First-principles data

Task: estimate the DFT (r2SCAN) result for LuTc2 [P63/mmc].
Answer: atomic volume 17.6 Å3/atom

Q: What does DFT (r2SCAN) give for Mn5Ga2N [Cmmm]?
A: The magnetic moment is 0.45 μB per atom.

Q: What does DFT (r2SCAN) give for hexagonal Zr3Nb2Ga3 [P63/mcm]?
A: The magnetic moment is 0.00 μB per atom.

Q: What does DFT (r2SCAN) give for the neutral Ti vacancy (V(Ti)) in monoclinic Zn4TiMo3O12 [Cm] (Ti-rich chemical potentials)?
A: The E_form is 12.83 eV.